Computed values

* monolayer CuGaP2S6 with a CuInP2S6-type structure, relaxed from a polar start, dipole pointing up: HSE06 on r²SCAN+rVV10 geometries (remark: not checked against measurements; another form is lower than the polar one) vertical electric polarisation P_2D (upwards taken as positive) 4.24 pC/m, ΔV (vacuum above minus vacuum below) 0.479 V